amorphous In-Ga-Zn oxide (In:Ga:Zn = 2:1:2), Ga atom (bonded to 4 O at 1.83 to 1.92 Å), defect-free, quenched sample 3
functional: HSE06 on r2SCAN geometries
remark: such values missed their lab check; a learned potential made the glass; the sign means little, as η is near 1
quadrupole interaction constant C_Q of the ⁷¹Ga nucleus: 16.3 MHz

Ir [Fm-3m, #225], Al_Ir + H_i defect complex, 3.31 Å pair in a 108-site cell, 3 host atoms common to both first shells, H–Ir coordination number 6
functional: RPBE on rescaled r2SCAN geometries
remark: not checked against measurements
Eb (positive if bound): 0.058 eV